Calculated properties

With DFT-PBEsol, we obtain for Mg3Hg5S7Se (space group P3m1) an energy of formation of -0.63 eV per atom.

With DFT (r2SCAN), we obtain for Hf2IrPdSi2 (space group P21/c) an energy of formation of -1.06 eV per atom.

Calculations on LiBa2CuAs2 (space group P-6m2) with hybrid DFT (HSE06) yield an energy of formation of -1.03 eV per atom.

Calculations on CsAlTe2 (space group C2/c) with SevenNet-l3i5 (machine-learned potential) yield an energy of formation of -0.88 eV per atom.